| formula | symmetry | functional | result |
|---|---|---|---|
| CsHoZnSe3 | #63 | r2SCAN+rVV10 | V_zz(Cs) 5.87 ×10²¹ V/m²; electric field gradient asymmetry η at the cesium nucleus 0.43; Cs quadrupolar coupling constant C_Q (absolute value) 0.487 MHz; highest nuclear quadrupole resonance frequency of cesium 0.102 MHz; V_zz(Zn) -3.73 ×10²¹ V/m²; electric field gradient asymmetry η at the zinc nucleus 0.20 |
| LaRu2Zn2B | #123 | DFT (r2SCAN) | V_zz(B) 1.65 ×10²¹ V/m²; electric field gradient asymmetry η at the boron nucleus 0.00; B quadrupolar coupling constant C_Q (absolute value) 1.62 MHz; highest nuclear quadrupole resonance frequency of boron 0.808 MHz |